DFT results

compound	system	functional	result
hydroxylated α-cristobalite SiO2(101) (4.9 OH/nm², single silanols)	etch step (*O)3Si(SH) + HF(g) → (*O)3SiF + H2S(g) (HF replacing SH), 1.63 nm² cell	r²SCAN+rVV10	Si-F distance at the transition state (a bond that the reaction forms) 1.94 Å; S-H distance at the transition state (a bond that the reaction forms) 1.50 Å; scissile F–H bond length in the transition structure 1.30 Å; scissile Si–S bond length in the transition structure 2.31 Å; lower bound on the wavenumber of the unstable (imaginary) mode at the TS 685 cm^-1
Si(111), with one H on each top Si atom	etch step (*Si)Si(OH)3 + HF(g) → *SiH + SiF(OH)3(g) (HF breaking the last Si-Si back bond; once the site has reacted with 2 H2O), 1.15 nm² cell	r²SCAN+rVV10	interatomic Si-F distance in the activated complex (bond made by the reaction) 2.21 Å; interatomic Si-H distance in the activated complex (bond made by the reaction) 1.83 Å; r(F-H) at the TS, bond broken 1.23 Å; Si···Si separation in the transition state, a bond that is broken 2.78 Å; ω_imag at the TS, lower bound on its absolute value 1012 cm^-1
β-Si3N4(0001) surface terminated with 6.0 F and 6.0 NH per nm²	etch step (*N)SiF3 + CHF3(g) → *N(CHF2) + SiF4(g) (CHF3 breaking the last Si-N back bond; once the site has reacted with 2 HF), 1.50 nm² cell	r²SCAN+rVV10	interatomic Si-F distance in the activated complex (bond made by the reaction) 1.64 Å; interatomic N-C distance in the activated complex (bond made by the reaction) 2.50 Å; r(F-C) at the TS, bond broken 2.42 Å; r(Si-N) at the TS, bond broken 1.89 Å; ω_imag at the TS, lower bound on its absolute value 149 cm^-1